Ag3TeSe3Br in R3m by PBEsol → me* 0.15 m_e